rock-salt PbSe [Fm-3m], Pd substituting for Pb, 1 in 16 / DFT (PBEsol) (remark: doubtful) / substitutional energy: 2.06 eV
trigonal Bi4GeTe7 [No. 164], Bi-site Sc (site 2 of 2), 1 of 12 replaced / DFT-LDA (remark: doubtful: it includes the strain energy of another functional's geometry) / substitutional energy: -2.20 eV
monoclinic CaCu2O4Sb2Se2 [No. 12], Sb-site Bi, 1 of 8 replaced / r2SCAN+D3(BJ) / substitutional energy: 0.25 eV
tetragonal Al2Ru [No. 139], Ru-site Ta, 1 of 9 replaced / r2SCAN meta-GGA / substitutional energy: 3.16 eV